crystal; space group; method; total magnetic moment per atom [μB per atom]
Li2Zn2S3; R-3m; HSE06+D3; 0.0